At the GGA-PBE level, Al1 Ga6 In1 P8 (Pm, No. 6) (-0.8% uniaxial strain parallel to [010]) shows a maximum distance from In to its first-shell neighbors of 2.540 Å and an average Poisson strain of 0.180 %.

According to GGA-PBEsol, As1 Ga1 In1 Sb1 (Pmm2, No. 25) has a maximum distance from In to its first-shell neighbors of 2.776 Å.

According to GGA-PBE, Al1 As2 In3 P2 (Pmm2, No. 25) ((001)-plane biaxial strain: -1.5%) has a maximum distance from In to its first-shell neighbors of 2.640 Å and a strain perpendicular to the (001) plane of 1.542 %.

According to GGA-PBEsol, Ga1 In2 Te4 Tl1 (I222, No. 23) ((100)-plane biaxial strain: -1.2%) has a maximum distance from In to its first-shell neighbors of 3.535 Å and a strain perpendicular to the (100) plane of 0.670 %.

According to GGA-PBEsol, Al1 Ga2 In1 O6 (Cm, No. 8) ((001)-plane biaxial strain: +1.5%) has a maximum distance from In to its first-shell neighbors of 2.227 Å and a strain perpendicular to the (001) plane of -0.916 %.

According to r2SCAN+D3(BJ), In3TeSeS (Cm) (at 3 GPa) has a maximum distance from In to its first-shell neighbors of 2.793 Å and a relative change in volume ΔV/V0 of -9.637 %.

According to r²SCAN, Al1 As6 Ga1 In4 (Cm, No. 8) (under 4 GPa pressure) has a maximum distance from In to its first-shell neighbors of 2.587 Å and a relative change in volume ΔV/V0 of -5.452 %.

At the GGA-PBEsol level, In1 N2 Sc1 (C2/m, No. 12) ((001)-plane biaxial strain: -2%) shows a maximum distance from In to its first-shell neighbors of 2.324 Å and a strain perpendicular to the (001) plane of 1.353 %.